crystal	case	functional	remark	energy of the equally strained crystal that it was cut from relative to the bulk monoclinic (P21/c) phase without strain [meV per cation]
polar o-phase (Pca21) HfO₂ (011) film with 8 layers of metal ions and vacuum on both sides	polar axis c, at -3% biaxial strain, with 1 × (OH⁻ added on the positive face and H⁺ added on the negative face) per 35 Å² cell	LDA on r²SCAN+rVV10 geometries	not checked against measurements	87.9
polar o-phase (Pca21) ZrO₂ (100) film with 6 layers of metal ions and vacuum on both sides	polar axis c, at +1.5% biaxial strain, bare	r²SCAN on r²SCAN+rVV10 geometries	not checked against measurements	64.0
slab model of the tetragonal Hf₀.₅Zr₀.₅O₂ (100) surface (P42/nmc, free-standing, 8 cation layers)	indexed on a 3.6 × 3.6 × 5.2 Å cell, Hf and Zr in alternate planes, at +3% biaxial strain, bare	PBEsol on r²SCAN+rVV10 geometries	not checked against measurements	155.0